Calculated properties

Calculations on a Ge dangling bond (backed by two Si and one Ge) with added Cl near the interface of SiO2 on relaxed Si0.5Ge0.5(001) (0.9 Å into the Si0.5Ge0.5 from interface 1) with HISS (remark: one site in one model; the site was built around H, so may be tight; a lower structure may be missing; not checked against measurements) yield an energy gain on capture of a free Cl atom (positive if bound) without change of the charge state 0 of 3.41 eV, a Cl BE w.r.t. isolated atom (Fermi level at Si₀.₅Ge₀.₅ VB maximum, positive = bound) of 3.41 eV, a binding energy relative to an isolated Cl atom with the Fermi level at midgap of Si₀.₅Ge₀.₅ (positive = bound) of 3.41 eV and a binding energy relative to an isolated Cl atom with the Fermi level at the conduction band minimum of Si₀.₅Ge₀.₅ (positive = bound) of 2.82 eV.
With DFT (r2SCAN), we obtain for a Si dangling bond (backed by two Si and one Ge, a centre of the Pb family) with added Cl near the interface of SiO2 on Si0.75Ge0.25(001) strained to Si (0.9 Å into the Si0.75Ge0.25 from interface 1) (remark: one site in one model; the site was built around H, so may be tight; a lower structure may be missing; not checked against measurements) an energy gain on capture of a free Cl atom (positive if bound) without change of the charge state 0 of 3.97 eV, a Cl BE w.r.t. isolated atom (Fermi level at Si₀.₇₅Ge₀.₂₅ VB maximum, positive = bound) of 3.97 eV, a binding energy relative to an isolated Cl atom with the Fermi level at midgap of Si₀.₇₅Ge₀.₂₅ (positive = bound) of 3.97 eV and a binding energy relative to an isolated Cl atom with the Fermi level at the conduction band minimum of Si₀.₇₅Ge₀.₂₅ (positive = bound) of 3.73 eV.
With DFT (r2SCAN), we obtain for an O vacancy with added Cl near the interface of HfO₂/SiO₂ on Si(001) (d = 0.1 Å from interface 1 (upper Si(001)/a-SiO₂ interface) into amorphous SiO₂) (remark: one site in one model; the passivant doesn't stay bonded at the defect; its depth differs with its charge; not checked against measurements) a binding energy E_b with respect to a free Cl atom (E_F at the Si VBM, E_b > 0 if bound) of 3.83 eV, a binding energy relative to an isolated Cl atom with the Fermi level at Si midgap (positive = bound) of 4.21 eV and a binding energy E_b with respect to a free Cl atom (E_F at the Si CBM, E_b > 0 if bound) of 4.59 eV.
Calculations on the Cl-decorated V_O near the interface between Al₂O₃ and cation-terminated In₀.₅Ga₀.₅As(001) (0.1 Å into the In₀.₅Ga₀.₅As from interface 1, its upper cation-terminated (001) face against Al₂O₃) with HISS (remark: one site in one model; includes a wider rearrangement of the stack; not checked against measurements) yield an energy gain on capture of a free Cl atom (positive if bound) without change of the charge state +1 of 3.42 eV, a Cl BE w.r.t. isolated atom (Fermi level at In₀.₅Ga₀.₅As VB maximum, positive = bound) of 3.15 eV, a binding energy relative to an isolated Cl atom with the Fermi level at midgap of In₀.₅Ga₀.₅As (positive = bound) of 2.73 eV and a binding energy relative to an isolated Cl atom with the Fermi level at the conduction band minimum of In₀.₅Ga₀.₅As (positive = bound) of 2.31 eV.
With HISS, we obtain for a Si dangling bond (backed by two O and one Si) with added Cl near the interface of SiO2 on Si(111) (depth in a-SiO₂ = 1.4 Å, relative to interface 1) (remark: one site in one model; the site was built around H, so may be tight; a lower structure may be missing; not checked against measurements) an energy gain on capture of a free Cl atom (positive if bound) without change of the charge state 0 of 4.61 eV, a binding energy E_b with respect to a free Cl atom (E_F at the Si VBM, E_b > 0 if bound) of 3.81 eV, a binding energy relative to an isolated Cl atom with the Fermi level at Si midgap (positive = bound) of 4.51 eV and a binding energy E_b with respect to a free Cl atom (E_F at the Si CBM, E_b > 0 if bound) of 4.61 eV.
Calculations on an N vacancy complexed with added chlorine near the interface of a Si₃N₄ film with its Si(001) substrate (distance from interface 1 into the Si: 0.1 Å) with DFT (r2SCAN) (remark: one site in one model; the defect moves or rebonds away from this site; includes a wider rearrangement of the stack; not checked against measurements) yield an energy gain on capture of a free Cl atom (positive if bound) without change of the charge state 0 of 3.84 eV, a binding energy E_b with respect to a free Cl atom (E_F at the Si VBM, E_b > 0 if bound) of 3.74 eV, a binding energy relative to an isolated Cl atom with the Fermi level at Si midgap (positive = bound) of 3.84 eV and a binding energy E_b with respect to a free Cl atom (E_F at the Si CBM, E_b > 0 if bound) of 3.64 eV.
Calculations on an O vacancy with added Cl near the interface of amorphous SiO2 on β-Ga2O3(-201) (1.0 Å into the β-Ga2O3 from interface 1) with hybrid DFT (HSE06) (remark: one site in one model; not checked against measurements) yield an energy gain on capture of a free Cl atom (positive if bound) without change of the charge state +1 of 4.13 eV, a binding energy (positive if bound) relative to a free Cl atom (Fermi level at the VBM of β-Ga2O3) of 0.21 eV, a binding energy (positive if bound) relative to a free Cl atom (Fermi level at mid-gap of β-Ga2O3) of 2.30 eV and a binding energy (positive if bound) relative to a free Cl atom (Fermi level at the CBM of β-Ga2O3) of 3.35 eV.
With hybrid DFT (HSE06), we obtain for a nitrogen dangling bond with three Ga neighbours plus an added Cl atom, near the interface of Si₃N₄ grown on the polar faces of Al₀.₂₅Ga₀.₇₅N (1.0 Å inside Al₀.₂₅Ga₀.₇₅N from interface 2, Si₃N₄/Al₀.₂₅Ga₀.₇₅N on the (0001̄) N face) (remark: one site in one model; the site was built around H, so may be tight; a lower structure may be missing; the passivant doesn't stay bonded at the defect; the defect moves or rebonds away from this site; not checked against measurements) an energy gain on capture of a free Cl atom (positive if bound) without change of the charge state -1 of -0.37 eV and a binding energy relative to an isolated Cl atom with the Fermi level at the conduction band minimum of Al₀.₂₅Ga₀.₇₅N (positive = bound) of 1.62 eV.